Relaxed structures from a DFT study of a free-standing 1.28 nm thick (100) film of NiSi (Pnma); 20 atomic layers, both faces Si-terminated and cut 0.87 Å above the next Ni layer, with 5.4 Cl atoms/nm² adsorbed in an ordered layer on the top face

They can include metastable forms, forms that only their symmetry keeps from distorting, and reference structures, such as a clean host or a free molecule. Many lattices were held, and may come from another functional.

A film (1 Cl, 10 Ni and 10 Si atoms), relaxed in PBEsol:
21
Lattice="3.3378 0 0 0 5.5713 0 0 0 27.1" pbc="T T F"
Si 2.503 5.08 7.643
Ni 2.503 1.699 8.429
Ni 0.834 3.798 8.511
Si 0.834 0.522 9.292
Si 2.503 3.265 10.052
Ni 2.502 1.059 10.963
Ni 0.833 4.564 11.028
Si 0.832 2.348 11.886
Si 2.5 5.116 12.627
Ni 2.499 1.772 13.48
Ni 0.831 3.848 13.607
Si 0.83 0.496 14.441
Si 2.499 3.278 15.187
Ni 2.497 1.076 16.022
Ni 0.829 4.564 16.167
Si 0.828 2.337 16.999
Si 2.496 5.199 17.755
Ni 2.495 1.797 18.592
Ni 0.827 3.925 18.666
Si 0.826 0.515 19.569
Cl 2.494 3.34 20.27

A film (1 Cl, 10 Ni and 10 Si atoms), relaxed in PBEsol:
21
Lattice="3.3378 0 0 0 5.5713 0 0 0 27.1" pbc="T T F"
Si 2.579 5.171 7.634
Ni 2.579 1.783 8.424
Ni 0.91 3.886 8.501
Si 0.91 0.607 9.29
Si 2.579 3.347 10.044
Ni 2.579 1.142 10.966
Ni 0.91 4.647 11.023
Si 0.91 2.43 11.88
Si 2.579 5.196 12.624
Ni 2.579 1.848 13.493
Ni 0.91 3.929 13.589
Si 0.91 0.571 14.452
Si 2.579 3.355 15.185
Ni 2.579 1.133 16.053
Ni 0.91 4.635 16.144
Si 0.91 2.438 17.014
Si 2.579 5.152 17.763
Ni 2.579 1.814 18.575
Ni 0.91 3.936 18.697
Si 0.91 0.678 19.448
Cl 0.91 4.688 20.919

A film (1 Cl, 10 Ni and 10 Si atoms), relaxed in r2SCAN:
21
Lattice="3.3378 0 0 0 5.5713 0 0 0 27.1" pbc="T T F"
Si 2.579 5.184 7.619
Ni 2.579 1.775 8.422
Ni 0.91 3.905 8.487
Si 0.91 0.595 9.266
Si 2.579 3.334 10.04
Ni 2.579 1.147 10.967
Ni 0.91 4.638 11.009
Si 0.91 2.436 11.874
Si 2.579 5.203 12.626
Ni 2.579 1.838 13.499
Ni 0.91 3.931 13.581
Si 0.91 0.557 14.447
Si 2.579 3.342 15.189
Ni 2.579 1.133 16.061
Ni 0.91 4.625 16.139
Si 0.91 2.443 17.014
Si 2.579 5.165 17.777
Ni 2.579 1.804 18.588
Ni 0.91 3.941 18.691
Si 0.91 0.669 19.461
Cl 0.91 4.72 20.958
